First-principles data

HSE06 ΔSCF on r2SCAN+rVV10 geometries gives a Cl atom (in Cl3Zr; bonded to Zr, and to 2 Zn of the surface) of reacted ZrCl4 (split into Cl3F2Zr (with F2 from the slab, on O and Zn) and Cl (on Zn)) on fluorinated w-ZnO(101̄0), 11.9 F nm⁻² (coverage 0.75 per nm²) (remark: not checked against measurements; the surface is metastable, as it has a lower form; other products may be lower) a core-level Cl 2p3/2 binding-energy shift (relative to Cl bonded to Zr in gaseous ZrCl4) of -0.01 eV.
r2SCAN ΔSCF on r2SCAN+rVV10 geometries predicts that a Cl atom (bonded to Al, and to Al of the surface) of intact adsorbed AlMe2Cl on AlN(0001) with 3/4 ML of F (1 ML = one per top-layer Al atom) (coverage 1.00 per nm²) (remark: not checked against measurements; the slab has an unscreened polarization field; at best metastable, as a reacted form is lower; a bond of the surface opens) has a core-level Cl 2p3/2 binding-energy shift (relative to Cl bonded to Al in gaseous AlMe2Cl) of 0.86 eV, an initial-state part of the Cl 2p3/2 shift (relative to Cl bonded to Al in gaseous AlMe2Cl) of 2.25 eV and a final-state (screening) part of the Cl 2p3/2 shift (relative to Cl bonded to Al in gaseous AlMe2Cl) of -1.39 eV.
HSE06 ΔSCF on r2SCAN+rVV10 geometries gives a Cl atom (in Cl2Si; bonded to Si; one of 2 alike) of the adsorbed product of the step SiCl3* → SiCl2* + Cl* (earlier: Si2Cl6 dissociates at its bond to SiCl3; SiCl3 = trichlorosilyl) on p(2×2) asymmetric-dimer reconstruction of clean Si(100) (coverage 0.85 per nm²) (remark: not checked against measurements; the product may have lower forms) a core-level Cl 2p3/2 binding-energy shift (relative to Cl bonded to Si in gaseous Si2Cl6) of -2.29 eV.
r2SCAN ΔSCF on r2SCAN+rVV10 geometries predicts that a Cl atom (in Cl3W; bonded to W) of reacted WCl6 (split into Cl3W (on Si and Ti) and 3 × Cl (on Ti)) on bare C54-TiSi2(001) (coverage 0.64 per nm²) (remark: not checked against measurements; the thin slab distorts; the surface is metastable, as it has a lower form; other products may be lower; a charge-transfer final state, so the main line may lie higher) has a core-level Cl 2p3/2 binding-energy shift (relative to Cl bonded to W in gaseous WCl6, after adding the adsorbate-free surface's work function) of -4.18 eV and a final-state (screening) part of the Cl 2p3/2 shift (relative to Cl bonded to W in gaseous WCl6, after adding the adsorbate-free surface's work function) of -1.72 eV.
PBEsol ΔSCF on r2SCAN+rVV10 geometries gives a Cl atom (bonded to Nb, and to Al of the surface; one of 3 alike) of intact adsorbed NbCl5 on bare (0001) surface of α-Al₂O₃ (coverage 0.73 per nm²) (remark: not checked against measurements; at best metastable, as a reacted form is lower) a core-level Cl 2p3/2 binding-energy shift (relative to Cl bonded to Nb in gaseous NbCl5, a mean over 5 such atoms) of -1.20 eV.
HSE06 ΔSCF on r2SCAN+rVV10 geometries gives a Cl atom (in Cl5Si2; bonded to Si; one of 5 alike) of the adsorbed product of the step O-H* + Si2Cl6 → O-Si(SiCl3)Cl2* + HCl (SiCl3 = trichlorosilyl) on (0001) surface of α-quartz (SiO₂) with 9.7 geminal silanol groups per nm² (coverage 0.70 per nm²) (remark: not checked against measurements; the product may have lower forms) a core-level Cl 2p3/2 binding-energy shift (relative to Cl bonded to Si in gaseous Si2Cl6) of -0.49 eV.
PBEsol ΔSCF on r2SCAN+rVV10 geometries predicts that a Cl atom (bonded to Ti, and to Hf of the surface; one of 2 alike) of intact adsorbed TiCl4 on fluorinated m-HfO₂(001) with 7.6 bridging F/nm² (coverage 0.95 per nm²) (remark: not checked against measurements; one of several forms of this termination; the surface is metastable, as it has a lower form) has a core-level Cl 2p3/2 binding-energy shift (relative to Cl bonded to Ti in gaseous TiCl4) of -1.46 eV.
HSE06 ΔSCF on r2SCAN+rVV10 geometries predicts that a Cl atom (bonded to Cl) of intact adsorbed Cl2 on bare TiO₂ anatase (101) surface (coverage 0.86 per nm²) (remark: not checked against measurements; less sure, as electrons probably drifted into a level that the hole pulls down) has a core-level Cl 2p3/2 binding-energy shift (relative to Cl bonded to Cl in gaseous Cl2) of -1.16 eV.
r2SCAN ΔSCF on r2SCAN+rVV10 geometries gives a Cl atom (bonded to Ga of the surface; accepting an H bond from O) of reacted SiMe3Cl (split into C3H10OSi (with OH from the slab, with no bond to the surface) and Cl (on Ga)) on GaN(0001), with OH on three in four of the top Ga atoms and H2O on the rest (coverage 0.95 per nm²) (remark: not checked against measurements; the slab has an unscreened polarization field; the surface is metastable, as it has a lower form; other products may be lower) a core-level Cl 2p3/2 binding-energy shift (relative to Cl bonded to Si in gaseous SiMe3Cl) of -1.80 eV, an initial-state part of the Cl 2p3/2 shift (relative to Cl bonded to Si in gaseous SiMe3Cl) of -0.07 eV and a final-state (screening) part of the Cl 2p3/2 shift (relative to Cl bonded to Si in gaseous SiMe3Cl) of -1.73 eV.
RPBE ΔSCF on r2SCAN+rVV10 geometries gives a Cl atom (bonded to Ta, and to W of the surface; one of 2 alike) of intact adsorbed TaCl5 on bare W(110) (coverage 0.88 per nm²) (remark: not checked against measurements; partly dissociated, with a bond stretched by over 18%; at best metastable, as a reacted form is lower) a core-level Cl 2p3/2 binding-energy shift (relative to Cl bonded to Ta in gaseous TaCl5, a mean over 5 such atoms, after adding the adsorbate-free surface's work function) of -1.92 eV.
PBEsol ΔSCF on r2SCAN+rVV10 geometries gives a Cl atom (bonded to Ge of the surface) of reacted BCl3 (split into BCl2HO (with OH from the slab, with no bond to the surface) and Cl (on Ge)) on Ge(100)-2×1 surface saturated with H–Ge–Ge–OH dimers, all oriented the same way within a row (coverage 0.78 per nm²) (remark: not checked against measurements; other products may be lower) a core-level Cl 2p3/2 binding-energy shift (relative to Cl bonded to B in gaseous BCl3) of -3.62 eV.
r2SCAN ΔSCF on r2SCAN+rVV10 geometries gives a Cl atom (bonded to Ta; Cl-Ta 2.32 Å) of intact adsorbed TaCl5 on clean amorphous InGaZnO₄ (coverage 0.86 per nm²) (remark: not checked against measurements; one small patch, and a learned potential made the glass; partly dissociated, with a bond stretched by over 18%; a bond of the surface opens) a core-level Cl 2p3/2 binding-energy shift (relative to Cl bonded to Ta in gaseous TaCl5, a mean over 5 such atoms) of -1.45 eV, an initial-state part of the Cl 2p3/2 shift (relative to Cl bonded to Ta in gaseous TaCl5, a mean over 5 such atoms) of -0.57 eV and a final-state (screening) part of the Cl 2p3/2 shift (relative to Cl bonded to Ta in gaseous TaCl5, a mean over 5 such atoms) of -0.88 eV.
r2SCAN ΔSCF on r2SCAN+rVV10 geometries predicts that a Cl atom (bonded to C; one of 2 alike) of intact adsorbed CCl4 on bare Cu(111) surface (coverage 1.14 per nm²) (remark: not checked against measurements; at best metastable, as a reacted form is lower; a charge-transfer final state, so the main line may lie higher) has a core-level Cl 2p3/2 binding-energy shift (relative to Cl bonded to C in gaseous CCl4, after adding the adsorbate-free surface's work function) of -1.97 eV and a final-state (screening) part of the Cl 2p3/2 shift (relative to Cl bonded to C in gaseous CCl4, after adding the adsorbate-free surface's work function) of -2.98 eV.
r2SCAN ΔSCF on r2SCAN+rVV10 geometries gives a Cl atom (in Cl3Ti; bonded to Ti, and to Pt of the surface; one of 2 alike) of the adsorbed product of the step TiCl4 → TiCl3* + Cl* on bare Pt(111) surface (coverage 0.94 per nm²) (remark: not checked against measurements; the program warned about the relaxation's electronic state; the product may have lower forms) a core-level Cl 2p3/2 binding-energy shift (relative to Cl bonded to Ti in gaseous TiCl4, after adding the adsorbate-free surface's work function) of -2.08 eV, an initial-state part of the Cl 2p3/2 shift (relative to Cl bonded to Ti in gaseous TiCl4, after adding the adsorbate-free surface's work function) of 0.51 eV and a final-state (screening) part of the Cl 2p3/2 shift (relative to Cl bonded to Ti in gaseous TiCl4, after adding the adsorbate-free surface's work function) of -2.59 eV.
PBEsol ΔSCF on r2SCAN+rVV10 geometries predicts that a Cl atom (bonded to 2 Al of the surface) of reacted ClF3 (split into Cl (on Al) and 3 × F (on Al)) on bare Al(111) surface (coverage 0.91 per nm²) (remark: not checked against measurements; other products may be lower) has a core-level Cl 2p3/2 binding-energy shift (relative to Cl bonded to 3 F in gaseous ClF3, after adding the adsorbate-free surface's work function) of -9.17 eV.
HSE06 ΔSCF on r2SCAN+rVV10 geometries predicts that a Cl atom (bonded to Mo; one of 2 alike) of intact adsorbed MoOCl4 on monoclinic ZrO₂(1̄11) hydroxylated to 4.5 bridged OH groups/nm² (coverage 0.75 per nm²) (remark: not checked against measurements; a bond of the surface opens) has a core-level Cl 2p3/2 binding-energy shift (relative to Cl bonded to Mo in gaseous MoOCl4) of -2.92 eV.
HSE06 ΔSCF on r2SCAN+rVV10 geometries predicts that a Cl atom (in AlCl2; bonded to Al; accepting an H bond from O; one of 2 alike) of the adsorbed product of the step O-H* + AlCl3 → O-AlCl2* + HCl on hydroxyl-terminated hexagonal La₂O₃(0001) with a surface OH density of 10.0 nm⁻² (coverage 0.83 per nm²) (remark: not checked against measurements; one of several forms of this termination; the surface is metastable, as it has a lower form; the product may have lower forms; a little less sure, as it converged slowly) has a core-level Cl 2p3/2 binding-energy shift (relative to Cl bonded to Al in gaseous AlCl3) of -3.42 eV.
r2SCAN ΔSCF on r2SCAN+rVV10 geometries predicts that a Cl atom (bonded to B, and to Si of the surface; one of 2 alike) of intact adsorbed BCl3 on β-Si₃N₄ (101̄0) surface without adsorbates (coverage 0.76 per nm²) (remark: not checked against measurements; at best metastable, as a reacted form is lower; a bond of the surface opens) has a core-level Cl 2p3/2 binding-energy shift (relative to Cl bonded to B in gaseous BCl3) of 0.18 eV, an initial-state part of the Cl 2p3/2 shift (relative to Cl bonded to B in gaseous BCl3) of 1.91 eV and a final-state (screening) part of the Cl 2p3/2 shift (relative to Cl bonded to B in gaseous BCl3) of -1.73 eV.